Simulation summary

Crystal  Symmetry  Method  Result
W9O3N13  Cm, No. 8  HSE06  V/N 10.3 Å3/atom
Ba3HfSe5  Pnma, No. 62  r²SCAN  mass density 5.33 g/cm3; ΔE vs. competing phases 78 meV/atom; crystal binding energy relative to isolated atoms 4.86 eV atom⁻¹